Within PET-OMat-S (machine-learned potential), mercury-site silver (Ag_{Hg}) in tetragonal Cd2Hg2SeTe3 (P-4m2, no. 115) (sublattice concentration 1/8) is found to have a ΔE_sub of 0.27 eV.

Within BEEF-vdW, antimony-site phosphorus (P_{Sb}) in monoclinic SnSbTe3 (P21/m, no. 11) (sublattice concentration 1/8) is found to have a ΔE_sub of 0.78 eV.

As substituting for P in SrHfP2O8 (C2/m) (1 in 6) was studied in GGA-PBEsol, where its ΔE_sub equals 4.01 eV.

Within PET-MAD-S 1.6 (machine-learned potential), scandium-site hafnium (Hf_{Sc}) (6-fold site) in monoclinic Sc2CoSiGe (C2/m, no. 12) (sublattice concentration 1/12) is found to have a ΔE_sub of 0.36 eV.

Within LDA, platinum-site palladium (Pd_{Pt}) in tetragonal SrPtAl6 (P4/mmm, no. 123) (sublattice concentration 1/4) (remark: doubtful: it includes the strain energy of another functional's geometry) is found to have a ΔE_sub of 0.73 eV.

Antimony-site tellurium (Te_{Sb}) (site 4 of 5) in monoclinic Al6AsSb5 (Cm, no. 8) (sublattice concentration 1/30) was studied in r2SCAN+D4 (remark: doubtful), where its ΔE_sub equals 0.54 eV.

Within optB86b-vdW, magnesium-site zinc (Zn_{Mg}) in monoclinic MgRh3B (C2, no. 5) (sublattice concentration 1/6) (remark: doubtful: it includes the strain energy of another functional's geometry) is found to have a ΔE_sub of 0.64 eV.

Within MACE-MPA-0 (machine-learned potential), Zn substituting for Ge in Pd2Ge (I4/mmm) (1 in 8) (remark: doubtful) is found to have a ΔE_sub of 0.19 eV.

Copper-site silicon (Si_{Cu}) in orthorhombic Sr2CuO3 (distrontium copper trioxide) (Immm, no. 71) (sublattice concentration 1/5) was studied in optPBE-vdW (remark: doubtful: it includes the strain energy of another functional's geometry), where its ΔE_sub equals -2.64 eV.

Oxygen-site nitrogen (N_{O}) (site 7 of 8) in monoclinic HfTiGe2O8 (Pm, no. 6) (sublattice concentration 1/32) was studied in r2SCAN+rVV10, where its ΔE_sub equals 4.53 eV.

Cobalt-site vanadium in hexagonal Co3Si (P63/mmc, no. 194) (sublattice concentration 1/18) was studied in r2SCAN+rVV10, where its ΔE_sub equals -0.78 eV.

Within optB86b-vdW, Ru substituting for Mo in MoB (C2/c) (1 in 14) (remark: doubtful: it includes the strain energy of another functional's geometry) is found to have a ΔE_sub of 0.92 eV.

Within GGA-PBEsol, strontium-site lanthanum (La_{Sr}) (9-fold site) in orthorhombic Sr5MgZn2 (Fmmm, no. 69) (sublattice concentration 1/20) is found to have a ΔE_sub of 0.27 eV.

Within r²SCAN, magnesium-site cadmium (Cd_{Mg}) (next to 4 In and 8 Mg) in tetragonal Mg6InAl (P4/mmm, no. 123) (sublattice concentration 1/24) is found to have a ΔE_sub of 0.02 eV.

Within GGA-PBEsol, sulfur-site bromine (Br_{S}) in cubic Rh3Bi2S2 (I213, no. 199) (sublattice concentration 1/8) is found to have a ΔE_sub of 0.82 eV.

Within r²SCAN, Hf substituting for Zr in Zr2SnSiTe2 (P-4m2) (1 in 8) is found to have a ΔE_sub of 0.49 eV.